First-principles data

Sn3Ta2S6Se4 (#156); SCAN; density of states within about 0.4 eV of the Fermi energy: 0.267 states/eV per atom
Ni7PtCoFe3 (#47); HSE06; density of states within about 0.4 eV of the Fermi energy: 0.194 states/eV per atom; spin polarisation near the Fermi level: -1.82 %; largest local spin magnetic moment μ_spin: 3.527 μB
Nb2Co3NiSi6 (R3m); PBEsol; density of states within about 0.4 eV of the Fermi energy: 0.384 states/eV per atom
La2MnPt3As4 (P-4m2), spins alternating (110) planes; PBEsol; density of states within about 0.4 eV of the Fermi energy: 0.447 states/eV per atom; largest local spin magnetic moment μ_spin: 3.238 μB; energy difference ΔE with respect to the ferromagnetically initialised state: -69.80 meV per Mn atom
Sn4S2OSe3Te2 (Pm), +2.4% biaxial strain in the (001) plane; LDA; density of states within about 0.4 eV of the Fermi energy: 0.237 states/eV per atom
ordered Mg3Si0.5Ge1.5 (#8); WC; density of states within about 0.4 eV of the Fermi energy: 0.298 states/eV per atom
Sn3Pd12Cr (#123); PBEsol; density of states within about 0.4 eV of the Fermi energy: 0.654 states/eV per atom; spin polarisation near the Fermi level: 35.00 %; largest local spin magnetic moment μ_spin: 2.817 μB
In4Ag3Ni5 (#156), [11-20] axis strained by +4.5%, remaining dimensions unchanged; PBEsol; density of states within about 0.4 eV of the Fermi energy: 0.651 states/eV per atom; axial stress under uniaxial loading (tensile positive): 7.756 GPa
Ga3B4N4P3 (R3m); rev-vdW-DF2; density of states within about 0.4 eV of the Fermi energy: 0.096 states/eV per atom
Ni2Mn (#12), +2.25% uniaxial strain parallel to [010]; N12; density of states within about 0.4 eV of the Fermi energy: 1.193 states/eV per atom; largest local spin magnetic moment μ_spin: 2.967 μB
AlIrO4 (#109), +2% uniaxial strain parallel to [110]; r²SCAN; density of states within about 0.4 eV of the Fermi energy: 0.311 states/eV per atom; strain energy Es: 2.049 meV/atom; axial stress under uniaxial loading (tensile positive): 3.535 GPa
Fe6MnGe6 (#191), +1% uniaxial strain parallel to [11-20]; r²SCAN; density of states within about 0.4 eV of the Fermi energy: 0.452 states/eV per atom; spin polarisation near the Fermi level: -21.50 %; largest local spin magnetic moment μ_spin: 3.949 μB; strain energy Es: 0.881 meV/atom; axial stress under uniaxial loading (tensile positive): 2.171 GPa
NbVO4 (#35), parallel spin alignment; PBEsol; density of states within about 0.4 eV of the Fermi energy: 0.527 states/eV per atom; spin polarisation near the Fermi level: 75.62 %; largest local spin magnetic moment μ_spin: 1.483 μB
In6Se3S2 (#166); r²SCAN; density of states within about 0.4 eV of the Fermi energy: 0.194 states/eV per atom
GaCoGe (#62), -2.25% biaxial strain in (001), no Poisson relaxation; vdW-DF-cx; density of states within about 0.4 eV of the Fermi energy: 0.567 states/eV per atom
Al5Mn2Sc (#139), (001) biaxial strain, ε = +1.6%; PBEsol+SOC; density of states within about 0.4 eV of the Fermi energy: 0.491 states/eV per atom; largest local spin magnetic moment μ_spin: 2.501 μB; maximum absolute local orbital moment: 0.021 μB